DFT results

Zr<sub>6</sub>Pd<sub>16</sub>In<sub>7</sub> [No. 225], (100) facet by r²SCAN → E<sub>surf</sub> 1.33 J/m2
K<sub>4</sub>W<sub>3</sub>O<sub>10</sub> [No. 139] by r²SCAN → D<sub>calc</sub> 6.44 g cm⁻³, decomposition energy (negative if stable) 19 meV per atom, atomization energy per atom 5.61 eV per atom, density of states at the Fermi level 0.16 per eV per atom
LiScHfZrS6 [C2] by r2SCAN+rVV10 → G-modulus 27 GPa, modulus of elasticity in tension 67 GPa
Nb<sub>4</sub>N<sub>5</sub> [No. 87], (001) facet by r²SCAN → H<sub>2</sub> adsorption energy ΔE<sub>ads</sub> in the molecular state from r2SCAN -0.18 eV
ZrNb<sub>2</sub>C<sub>2</sub> [No. 70], neutral V<sub>C</sub> center, at the C-rich extreme by r²SCAN → E<sub>f</sub> 2.15 eV
Na<sub>6</sub>Zn<sub>3</sub>Si<sub>3</sub>Se<sub>8</sub>S<sub>4</sub> [No. 121] by r2SCAN+rVV10 → average surface energy of the equilibrium crystal shape 0.42 J/m2, percentage of total facet area from the dominant form in the equilibrium morphology 37 %, flatness of the equilibrium crystal shape 1, elongation ratio of the Wulff shape 2.18, sphericity (Wulff construction) 0.88, energy of formation of a 5 nm nanocrystal -0.907 eV per atom
CuBe<sub>2</sub>AlO<sub>4</sub> [No. 164], (10-10) facet by r2SCAN+U → VBM depth below vacuum 4.95 eV
Cd(OH)Br [P-3m1] by r²SCAN → theoretical minimum direct band gap 1.73 eV, theoretical E<sub>g</sub> (with SOC) 1.57 eV